vdW-DF-cx gives InO4W in Cmmm (+3% biaxial strain in the (001) plane) an average DOS within approximately ±0.2 eV of the Fermi level of 0.201 states/eV per atom, a ΔE vs. the undeformed cell of 18.54 meV/atom and an average of the two in-plane principal stresses (tension taken as positive) of 7.872 GPa.